third TS in the aqueous-phase cleavage of the Hf-O bond of Hf(OH)3-OHf(OH)3 (a cluster model of HfO2) by HF2⁻ anion with NH4⁺ cation, 3 further explicit waters, etchant at 1 mol/L, its parts already together, a path on which the metal first binds the new group; at this point: Hf-O breaks by B3LYP-D4/C-PCM -> interatomic distance r(Hf-O) for the bond to the departing group 2.952 angstrom, magnitude of the unstable-mode frequency 83 cm-1
post-reactive complex for Hf(CH3O)4 + Zn(C2H5)2 → Hf(C2H5)(CH3O)3 + Zn(C2H5)(CH3O) (ligand exchange, gas phase), singlet by ωB97X-D3(BJ) -> hafnium–oxygen distance for the bond that the reaction cleaves 2.16 angstrom, Mayer bond order for the hafnium–oxygen bond that undergoes cleavage in the reaction 0.46, zinc–carbon distance for the bond that the reaction cleaves 3.89 angstrom, Mayer bond order for the zinc–carbon bond that undergoes cleavage in the reaction 0.00, distance between the Hf and C atoms that become bonded in the reaction 2.24 angstrom, Hf–C Mayer BO (bond made in the reaction) 0.98